Computed values

gas-phase DEA pathway of MoO2(OH)2 with MoO2(OH)⁻ as the ionic fragment and OH as the neutral fragment
functional: ωB97M-V//ωB97X-D3(BJ)
remark: not checked against measurements
0 K thermochemical limit for the reaction: 2.55 eV